Calculated properties

With r2SCAN+D3(BJ)-ATM, we obtain for the (010) surface of La3Pt2Ge4 (C2/m) (6.5 Å film) a DOS within ~0.2 eV of EF of 0.587 states/eV per atom.
With r2SCAN+D4, we obtain for silver at the zinc position (Ag_Zn) in Mg2Cd2ZnS5 (Cm) (1 in 5) a calculated largest Eg near the Fermi energy of 2.047 eV and a calculated HOMO-LUMO energy gap ΔEHL of 0.204 eV.
Calculations on the CdZn3Se2Te2(11-20) surface (P3m1) (10.5 Å film) with rMS-RPBEl (remark: doubtful: it includes the strain energy of another functional's geometry) yield a surface energy γ of 0.0 J m⁻².
Calculations on the neutral germanium vacancy (Vac_Ge) in V2Ni9Ge (P4/mmm) (48-atom cell, from the pure elements) with r²SCAN yield an E_f of 1.7 eV.
Calculations on the (101) surface of ZrAu (P4/mmm) (9.8 Å film) with LDA yield a DOS within ~0.2 eV of EF of 1.212 states/eV per atom.
Calculations on the MoRuAl4(010) surface (Cmmm) (12.7 Å film) with vdW-DF-cx (remark: doubtful: it includes the strain energy of another functional's geometry) yield a surface energy γ of 1.4 J m⁻².
Calculations on neutral antisite calcium on the indium sublattice (Ca_In) in Ca4Zn3In (I4/mmm) (32-atom cell, from the pure elements) with GGA-PBEsol (remark: doubtful) yield an E_f of 1.7 eV.
Calculations on IrRhIn2 (P4/mmm) with r²SCAN yield a lattice parameter a of 4.591 angstrom and a unit cell dimension c of 3.151 angstrom.
Calculations on MgCdHgS3 (Imm2) with HSE yield an average volume per atom of 25 A^3/atom.
With GGA-PBEsol, we obtain for the neutral sulfur vacancy (V_S) (next to 3 S and 4 Zr) in HfZr2S6 (P-3m1) (36-atom cell, from the pure elements) an E_f of -0.1 eV.
Calculations on the CaZnO2(10-10) surface (P3121) (11.0 Å film) with r2SCAN+D3(BJ) yield an ionisation energy of 4.9 eV.
With r²SCAN, we obtain for the Ru2PtNiAl4(110) surface (P4/mmm) (4.3 Å film) (remark: doubtful) a DOS within ~0.2 eV of EF of 0.732 states/eV per atom.